Computed values

| Crystal | Space group | Theory | Formation energy [eV/atom] |
|---|---|---|---|
| Pt3Ga3Sn4 | Im-3m | DFT (r2SCAN) | -0.31 |
| YSb3Se6 | R3m | r²SCAN+D4 | -0.72 |
| NaUO2Br2 | Amm2, #38 | r²SCAN+U | -2.49 |
| Li7Ni3O10 | C2/m | r²SCAN+U | -1.55 |
| InSiTe3 | R-3 | HSE06+D3 | -0.28 |
| Sr2ScOsO6 | P21/m, #11 | DFT (r2SCAN) | -2.75 |
| Li4TeI2 | P-42m, #111 | DFT (PBE) | -0.98 |
| LiBiBr6 | P312, #149 | HSEsol | -0.65 |